{"compound": "titanium nitride TiN", "space_group": "Fm3̄m, cubic", "system": "ordered alloy with Sc substituting for 1 of 8 Ti atoms, neutral Ti7ScN8 cell of symmetry Fm-3m, in tension along [100], other stresses relaxed", "method": "r²SCAN", "deformation energy ΔE at 1% strain in tension [meV per atom]": 1.7, "deformation energy ΔE at 2.5% strain in tension [meV per atom]": 9.5, "deformation energy ΔE at 5% strain in tension [meV per atom]": 33.8, "deformation energy ΔE at 7.5% strain in tension [meV per atom]": 68.7, "deformation energy ΔE at 10% strain in tension [meV per atom]": 111.0, "deformation energy ΔE at 12.5% strain in tension [meV per atom]": 157.4}
{"compound": "ruthenium oxide RuO₂", "space_group": "P4₂/mnm, tetragonal", "system": "rutile structure, uniaxial tensile stress along [110]", "method": "r²SCAN", "remark": "run without spin, though a magnetic state lies lower at the highest stress", "deformation energy ΔE at 1% strain in tension [meV per atom]": 1.4, "deformation energy ΔE at 2.5% strain in tension [meV per atom]": 8.8}